[OFR2] dimorphite (As₄S₃) in Pnma, orthorhombic: bulk modulus K = 11 GPa; vs lab value: bulk modulus 17 GPa (dimorphite, static compression)